Computed values

Compound & Space group & Case & Method & Remark & Result \\
\hline
CaTi2O4 & Cmcm & Mo substituting for Ti, 1 in 12 & HSE06 & doubtful: the cell isn't fully relaxed & substitution energy 1.30 eV \\
CoYSb$_2$ & P4/nmm, No. 129 & - & BEEF-vdW & - & density of states within about 0.4 eV of the Fermi level 0.565 states/eV per atom; spin polarisation near the Fermi level -1.47 %; largest spin moment on one atom 0.799 μB \\
IrPTe & Pca2$_1$, No. 29 & (010) face, 18.2 Å film & HSE06 & - & ionization potential 5.35 eV \\
La$_2$BaS$_4$ & I$\bar{4}$2d, No. 122 & Rb on the Ba site, 1 in 4 & PBEsol & doubtful: the moment doesn't fit the electron count, so bands are partly filled on this k-mesh & net spin moment of the cell 0.535 μB; largest spin moment on one atom 0.041 μB \\
CuCo$_4$Sc$_5$ & P4/mmm, No. 123 & (101) face, 12.0 Å film & HSE12s & - & calculated band gap 0.00 eV \\
Ga$_8$Te$_3$Se$_4$S & P1, No. 1 & As on the Se site (site 3 of 4), 1 in 8 & r²SCAN+D3(BJ) & doubtful & substitution energy 1.45 eV \\
ReBaF$_6$ & R$\bar{3}$m, No. 166 & (11$\bar{2}$0) face, 11.2 Å film & HISS & - & largest spin moment on one atom 1.834 μB \\
Ni$_4$Ir & I4/m, No. 87 & (101) face, 9.0 Å film & PBEsol & - & magnetic moment 0.45 μB/atom \\
MnBaF$_4$ & Cmc2$_1$, No. 36 & (010) face, 15.1 Å film & r²SCAN+rVV10 & not the ground state & magnetic moment 0.83 μB/atom \\
Zn$_2$CdS$_3$ & Imm2, No. 44 & - & r²SCAN+D4 & - & volume 21.1 Å³/atom \\
IrCa$_4$O$_6$ & R$\bar{3}$c, No. 167 & In on the Ir site, 1 in 4 & PBEsol & - & net spin moment of the cell 4 μB; largest spin moment on one atom 0.647 μB \\
Al$_4$GaAg$_3$Sr$_2$ & P$\bar{4}$m2, No. 115 & Zr on the Sr site, 12.5% Zr & HSE06 & - & density of states within about 0.4 eV of the Fermi level 0.358 states/eV per atom \\